{"compound": "AlGa3Ni3", "space_group": "I4_1/acd", "method": "r²SCAN", "net spin moment [μ_B/atom]": 0.00}
{"compound": "Zr4Y2C3N3", "space_group": "P3m1", "method": "r²SCAN", "net spin moment [μ_B/atom]": 0.00}
{"compound": "indium", "space_group": "P-3m1", "method": "r2SCAN+rVV10", "net spin moment [μ_B/atom]": 0.00}
{"compound": "Ac4O5S", "space_group": "P-3m1", "method": "r2SCAN+rVV10", "net spin moment [μ_B/atom]": 0.00}